crystal & symmetry & theory & result \\
\hline
lanthanum orthoniobate & Cmc2$_{1}$, #36 & r2SCAN & quadrupole coupling size (Nb) 44.4 MHz; highest NQR line (Nb) 7.25 MHz \\
Pd$_{2}$PtZn & P4/mmm, #123 & r2SCAN & quadrupole coupling size (Zn) 3.34 MHz; highest NQR line (Zn) 1.00 MHz \\
BaMn$_{2}$TiSi$_{2}$O$_{10}$ & P2$_{1}$/m, #11 & r2SCAN+U & quadrupole coupling size (Ti) 27.0 MHz; highest NQR line (Ti) 5.76 MHz; field gradient Vzz (Si) 1.99 ×10²¹ V/m²; field gradient's asymmetry (Si) 0.70 \\
TbNi(SO4)(OH)3 & P212121 & r2SCAN+U & quadrupole coupling size (S) 2.35 MHz; highest NQR line (S) 1.19 MHz \\
Sc$_{2}$HfRh$_{3}$ & P4/mmm, #123 & r2SCAN & quadrupole coupling size (Hf) 212 MHz; highest NQR line (Hf) 45.4 MHz \\
CaZnPBr & R-3m, #166 & r2SCAN+rVV10 & quadrupole coupling size (Br) 8.00 MHz; highest NQR line (Br) 4.00 MHz \\
Li$_{2}$Sc$_{2}$NpS$_{6}$ & C2/m, #12 & r2SCAN & quadrupole coupling size (Sc) 4.95 MHz; highest NQR line (Sc) 1.05 MHz \\
RbCuBr2F & P21/m & r2SCAN+U+rVV10 & quadrupole coupling size (Cu) 67.4 MHz; highest NQR line (Cu) 35.1 MHz; field gradient Vzz (F) 11.4 ×10²¹ V/m²; field gradient's asymmetry (F) 0.18 \\
CaLa$_{2}$RuC$_{4}$ & C2/m, #12 & r2SCAN & quadrupole coupling size (La) 61.3 MHz; highest NQR line (La) 13.1 MHz; field gradient Vzz (Ru) -23.6 ×10²¹ V/m²; field gradient's asymmetry (Ru) 0.16; quadrupole coupling size (Ru) 262 MHz; highest NQR line (Ru) 78.3 MHz \\
CoSb$_{2}$S$_{2}$O$_{4}$F$_{12}$ & P-1, #2 & r2SCAN+U+rVV10 & quadrupole coupling size (Sb) 99.3 MHz; highest NQR line (Sb) 29.0 MHz; field gradient Vzz (S) -18.0 ×10²¹ V/m²; field gradient's asymmetry (S) 0.52; quadrupole coupling size (S) 30.2 MHz; highest NQR line (S) 15.7 MHz \\
SrCa$_{2}$Ga$_{2}$Al$_{2}$ & R-3m, #166 & r2SCAN & quadrupole coupling size (Ca) 2.28 MHz; highest NQR line (Ca) 0.489 MHz; field gradient Vzz (Ga) 2.83 ×10²¹ V/m²; field gradient's asymmetry (Ga) 0.00; quadrupole coupling size (Ga) 11.7 MHz; highest NQR line (Ga) 5.85 MHz \\
SrMoON$_{2}$ & Pmc2$_{1}$, #26 & r2SCAN & quadrupole coupling size (Mo) 9.03 MHz; highest NQR line (Mo) 2.65 MHz; field gradient Vzz (O) 2.76 ×10²¹ V/m²; field gradient's asymmetry (O) 0.74; quadrupole coupling size (O) 1.71 MHz; highest NQR line (O) 0.473 MHz \\
Sc$_{3}$IrPd$_{2}$Al$_{3}$ & P-62m, #189 & r2SCAN & quadrupole coupling size (Pd) 67.0 MHz; highest NQR line (Pd) 20.1 MHz; field gradient Vzz (Al) 2.04 ×10²¹ V/m²; field gradient's asymmetry (Al) 0.87; quadrupole coupling size (Al) 7.25 MHz; highest NQR line (Al) 1.96 MHz \\
NaGa2UI8 & P2/m & r2SCAN+U & quadrupole coupling size (Ga) 13.3 MHz; highest NQR line (Ga) 6.80 MHz \\
TiPd$_{4}$Au$_{4}$ & I4/mmm, #139 & r2SCAN & quadrupole coupling size (Pd) 99.3 MHz; highest NQR line (Pd) 29.0 MHz \\
CsGdNb6Cl18 & R3 & r2SCAN+rVV10 & quadrupole coupling size (Gd) 57.2 MHz; highest NQR line (Gd) 28.6 MHz \\
CsYbGaTe3 & Cmcm & r2SCAN+rVV10 & quadrupole coupling size (Ga) 19.8 MHz; highest NQR line (Ga) 11.4 MHz \\
KLiHg$_{2}$Cl$_{6}$ & R-3, #148 & r2SCAN+rVV10 & quadrupole coupling size (Li) 0.010 MHz; highest NQR line (Li) 0.005 MHz; field gradient Vzz (Cl) -6.81 ×10²¹ V/m²; field gradient's asymmetry (Cl) 0.66; quadrupole coupling size (Cl) 13.5 MHz; highest NQR line (Cl) 7.21 MHz \\
Pd$_{2}$AlSn & P4/mmm, #123 & r2SCAN & quadrupole coupling size (Al) 4.93 MHz; highest NQR line (Al) 1.48 MHz; field gradient Vzz (Sn) -5.92 ×10²¹ V/m²; field gradient's asymmetry (Sn) 0.00 \\
CaMnAl$_{4}$ & Pmma, #51 & r2SCAN & quadrupole coupling size (Mn) 13.3 MHz; highest NQR line (Mn) 3.60 MHz \\
CaIrGa & Pnma, #62 & r2SCAN & quadrupole coupling size (Ga) 20.4 MHz; highest NQR line (Ga) 10.5 MHz \\
TaCrSi & P-62m, #189 & r2SCAN & quadrupole coupling size (Cr) 11.3 MHz; highest NQR line (Cr) 5.91 MHz \\
Cs$_{2}$MgI$_{3}$Br & Immm, #71 & r2SCAN+rVV10 & quadrupole coupling size (Mg) 1.43 MHz; highest NQR line (Mg) 0.379 MHz; field gradient Vzz (Br) 20.3 ×10²¹ V/m²; field gradient's asymmetry (Br) 0.12; quadrupole coupling size (Br) 152 MHz; highest NQR line (Br) 76.0 MHz \\
CoAu$_{3}$(NH$_{3}$)$_{6}$(CN)$_{6}$·2H$_{2}$O & P-1, #2 & r2SCAN+rVV10 & quadrupole coupling size (O) 8.67 MHz; highest NQR line (O) 2.36 MHz \\
Cs$_{2}$TcCl$_{5}$F & I4mm, #107 & r2SCAN+rVV10 & quadrupole coupling size (Tc) 12.2 MHz; highest NQR line (Tc) 2.03 MHz; field gradient Vzz (F) 11.2 ×10²¹ V/m²; field gradient's asymmetry (F) 0.00 \\
CaHI$_{2}$ & C2/m, #12 & r2SCAN+rVV10 & quadrupole coupling size (H) 0.224 MHz; highest NQR line (H) 0.168 MHz \\
Ra$_{2}$FePuO$_{6}$ & Fm-3m, #225 & r2SCAN+U & quadrupole coupling size (O) 3.44 MHz; highest NQR line (O) 1.03 MHz \\
Mg2MnSbO6 & P1 & r2SCAN+U & quadrupole coupling size (Sb) 138 MHz; highest NQR line (Sb) 41.3 MHz \\
Cs$_{2}$OsO$_{2}$Cl$_{4}$ & I4/mmm, #139 & r2SCAN+rVV10 & quadrupole coupling size (O) 5.41 MHz; highest NQR line (O) 1.62 MHz; field gradient Vzz (Cl) 20.9 ×10²¹ V/m²; field gradient's asymmetry (Cl) 0.12; quadrupole coupling size (Cl) 41.2 MHz; highest NQR line (Cl) 20.7 MHz \\
Cs$_{2}$Na$_{2}$CeS$_{4}$ & C2/m, #12 & r2SCAN+rVV10 & quadrupole coupling size (Na) 1.33 MHz; highest NQR line (Na) 0.670 MHz; field gradient Vzz (Ce) 11.3 ×10²¹ V/m²; field gradient's asymmetry (Ce) 0.09 \\
CsMnAcBr$_{6}$ & P-31c, #163 & r2SCAN+U+rVV10 & quadrupole coupling size (Br) 70.2 MHz; highest NQR line (Br) 39.5 MHz \\
MgAlB$_{4}$ & Pbam, #55 & r2SCAN & quadrupole coupling size (Al) 1.86 MHz; highest NQR line (Al) 0.539 MHz \\